Computed values

## diamond cubic Si (Fd-3m), S on Si's site next to interstitial Ni, charge +1, spin 1/2, about C1 symmetry, nucleus: Si with 1 S at 2.32 Å and 3 Si at 2.34 to 2.37 Å, 4.21 Å from the atom with the most spin
DD-PBE0 on HSE06 geometries results
remark: the isotropic part lacks core polarization
Fermi-contact hyperfine coupling a for silicon-29: -6.84 MHz
²⁹Si anisotropic HFCC A_aniso (A∥ = A_iso + 2A_aniso): -6.19 MHz

## β-silicon nitride (P6_3/m), niobium atom occupying a silicon lattice site, charge -1, spin 1, about Cs symmetry, nucleus: Si with 4 N at 1.69 to 1.75 Å, 3.34 Å from the atom with the most spin, mean of 2 alike
DD-PBE0 on HSE06 geometries results
remark: the isotropic part lacks core polarization
Fermi-contact hyperfine coupling a for silicon-29: -18.8 MHz
²⁹Si anisotropic HFCC A_aniso (A∥ = A_iso + 2A_aniso): -0.81 MHz

## 4H-silicon carbide, sulfur atom occupying a carbon lattice site neighboring a titanium atom occupying a silicon lattice site, 4H polytype, charge +1, spin 1/2, on the quasi-cubic site of C and the quasi-cubic site of Si, about Cs symmetry, nucleus: Si with 4 C at 1.84 to 1.94 Å, 2.7 Å from the atom with the most spin, mean of 2 alike
HSE06 results
remark: not fully relaxed; the isotropic part lacks core polarization
Fermi-contact hyperfine coupling a for silicon-29: -22.0 MHz
²⁹Si anisotropic HFCC A_aniso (A∥ = A_iso + 2A_aniso): -0.95 MHz

## wurtzite AlN (P63mc), Si on Al's site next to a vacancy of N, charge +1, spin 1/2, about Cs symmetry, nucleus: Si with 3 N at 1.79 to 1.80 Å, part of the defect and with the most spin
PBEsol on HSE06 geometries results
remark: the isotropic part lacks core polarization
Fermi-contact hyperfine coupling a for silicon-29: -624 MHz
²⁹Si anisotropic HFCC A_aniso (A∥ = A_iso + 2A_aniso): -35.3 MHz

## hafnium orthosilicate (I4_1/amd), lanthanum atom occupying a hafnium lattice site neighboring hydrogen at an interstitial site, charge +1, spin 1/2, about C1 symmetry, nucleus: Si with 4 O at 1.60 to 1.65 Å, 1.65 Å from the atom with the most spin
HSE06 results
remark: the defect's images may have set the spin's place; the isotropic part lacks core polarization
Fermi-contact hyperfine coupling a for silicon-29: 24.4 MHz
²⁹Si anisotropic HFCC A_aniso (A∥ = A_iso + 2A_aniso): -0.97 MHz

## hafnia (Pca2_1), magnesium atom occupying a hafnium lattice site neighboring a silicon atom occupying a hafnium lattice site, charge -1, spin 1/2, about C1 symmetry, nucleus: Si with 6 O at 1.75 to 1.89 Å, part of the defect, 1.75 Å from the atom with the most spin
r2SCAN on HSE06 geometries results
remark: this charge is never the stable one; the electron may be partly the host's own; the isotropic part lacks core polarization
Fermi-contact hyperfine coupling a for silicon-29: 31.8 MHz
²⁹Si anisotropic HFCC A_aniso (A∥ = A_iso + 2A_aniso): -0.64 MHz

## quartz (silicon dioxide) (P3_221), aluminum atom occupying a silicon lattice site neighboring a gallium atom occupying a silicon lattice site, charge -1, spin 1/2, about C1 symmetry, nucleus: Si with 4 O at 1.58 to 1.63 Å, 3.67 Å from the atom with the most spin
PBEsol on HSE06 geometries results
remark: the isotropic part lacks core polarization
Fermi-contact hyperfine coupling a for silicon-29: 2.26 MHz
²⁹Si anisotropic HFCC A_aniso (A∥ = A_iso + 2A_aniso): -0.30 MHz

## zinc-blende GaAs (F-43m), O on As's site next to Si on As's site, charge -1, spin 1/2, about C1 symmetry, nucleus: Si with 4 Ga at 2.37 to 2.42 Å, part of the defect, 4.53 Å from the atom with the most spin
DD-PBE0 on HSE06 geometries results
remark: this charge is never the stable one; rough, as it's sensitive to the k-mesh; the isotropic part lacks core polarization
Fermi-contact hyperfine coupling a for silicon-29: -4.40 MHz
²⁹Si anisotropic HFCC A_aniso (A∥ = A_iso + 2A_aniso): -1.07 MHz

## zircon (ZrSiO4), aluminum atom occupying a silicon lattice site neighboring a missing oxygen atom, charge 0, spin 1/2, about Cs symmetry, nucleus: Si with 4 O at 1.63 to 1.65 Å, 5.51 Å from the atom with the most spin
DD-PBE0 on HSE06 geometries results
remark: the isotropic part lacks core polarization
Fermi-contact hyperfine coupling a for silicon-29: -16.1 MHz
²⁹Si anisotropic HFCC A_aniso (A∥ = A_iso + 2A_aniso): -0.61 MHz

## zinc-blende SiGe (F-43m), Mn on Si's site, an ordered alloy, charge 0, spin 3/2, about C3v symmetry, nucleus: Si with 4 Ge at 2.40 Å, 7.84 Å from the atom with the most spin, mean of 6 alike
HSE06 results
remark: may be spin-contaminated; sensitive to the k-mesh; the isotropic part lacks core polarization
Fermi-contact hyperfine coupling a for silicon-29: 1.01 MHz
²⁹Si anisotropic HFCC A_aniso (A∥ = A_iso + 2A_aniso): 0.61 MHz

## wurtzite GaN (P63mc), Mn on Ga's site next to Si on Ga's site, charge 0, spin 5/2, about Cs symmetry, nucleus: Si with 4 N at 1.74 to 1.79 Å, part of the defect, 3.18 Å from the atom with the most spin
HSE06 results
remark: the isotropic part lacks core polarization
Fermi-contact hyperfine coupling a for silicon-29: -2.71 MHz
²⁹Si anisotropic HFCC A_aniso (A∥ = A_iso + 2A_aniso): -0.49 MHz